Computed values

formula & symmetry & system & functional & formation enthalpy [eV atom⁻¹] \\
\hline
CaO$_{6}$Sb$_{2}$ & P4$_{2}$/mnm, No. 136 & - & DFT-HSE06 & -1.79 \\
As$_{24}$N$_{8}$NbSn$_{16}$Zn$_{15}$ & P1, No. 1 & - & DFT-r2SCAN & -0.11 \\
Na$_{2}$PtS$_{2}$ & Cmc2$_{1}$, No. 36 & - & HSE06+D3 & -1.04 \\
monoclinic AlNbO4 & C2/m & - & DFT-r2SCAN & -3.04 \\
BN$_{3}$Zr$_{4}$ & C2/m, No. 12 & nonmagnetic calculation & DFT-r2SCAN & -1.64 \\
Au$_{5}$Mg & P$\bar{6}$2m, No. 189 & - & DFT-r2SCAN & -0.26 \\
Hf$_{2}$MnSb$_{5}$Zr$_{8}$ & I422, No. 97 & - & DFT-r2SCAN & -0.68 \\
CoFe$_{6}$Si & R3m, No. 160 & - & DFT-r2SCAN & -0.17 \\
BaLaO & P4/nmm, No. 129 & nonmagnetic calculation & DFT-r2SCAN & -1.99 \\
Al$_{16}$Hf$_{6}$Pd$_{7}$ & Fm$\bar{3}$m, No. 225 & - & DFT-r2SCAN & -0.75 \\
GeVTe6 & C2/m & - & DFT-r2SCAN & -0.19 \\
Co(C$_{5}$H$_{3}$ON$_{4}$)(N$_{3}$)·H$_{2}$O & P2$_{1}$/c, No. 14 & - & r2SCAN+rVV10 & -0.02 \\